{"formula": "hexagonal Fe₂Pb", "sg": "P6₃/mmc, hexagonal", "xc": "MACE-MPA-0 (machine-learned potential)", "mean atomic volume [Å^3/atom]": 16.1}
{"formula": "monoclinic FeMnPtNi", "sg": "P2/m, monoclinic", "xc": "SevenNet-0 (machine-learned potential)", "remark": "not the ground state", "mean atomic volume [Å^3/atom]": 12.1}